a-GaZnO (Ga:Zn = 1:2), Ga atom (neighbours O at 1.91, 1.93, 1.93, 1.96 and 1.97 Å; nearest metal Zn at 2.77 Å; 3.17 Å from the defect) at interstitial H (charge +1; as a hydroxyl; nearest metals Zn at 2.5 Å, Zn at 2.5 Å, Zn at 2.7 Å, Zn at 2.9 Å and Zn at 3.2 Å) by LAK ΔSCF on r²SCAN geometries (remark: not checked against measurements; a learned potential made the glass; includes a lasting rearrangement of the glass; without the cell's charged background, about 0.2 eV higher per unit of positive charge) → ΔE_B(Ga 2p) with respect to the pristine-film Ga average -0.11 eV
Al3Sc (Pm-3m), P migration by the interstitial mechanism, under 1 bar each of PH3 and H2, as if the solution stayed dilute and no compound formed by r²SCAN+rVV10 + harmonic transition-state theory on rescaled r²SCAN geometries and vibrations (remark: not checked against measurements) → log10 permeability in atoms/(m·s) at 100 °C -24.9, log10 permeability in atoms/(m·s) at 400 °C -3.4, log10 permeability in atoms/(m·s) at 800 °C 6.7
reaction Rh(acac)3* → Rh(acac)2* + acac* on Rh(111) precovered with 2.5 CH3 per nm², 1.57 nm² cell, acac: acetylacetonate by rev-vdW-DF2 (remark: the layer rearranges into a higher form than its reference, and a lower one may exist; the search may have missed a lower arrangement of the layer; DFT didn't follow the whole path; the saddle is mainly another motion than the bond's breaking) → rhodium-oxygen distance in the activated complex (bond being broken) 2.76 Å, magnitude of the imaginary frequency at the transition state in the rigid-slab approximation 86 cm⁻¹, q_Bader(ads) at the TS -1.02 e, ZPE(TS) − ZPE(reactant state) -0.08 eV
N2 on Ni-terminated delta-Ni2Si(100) (axes b < a < c) by rev-vdW-DF2 → shortest N–Ni bond length between adsorbate and surface 1.82 Å, d(N–N) in the adsorbate 1.12 Å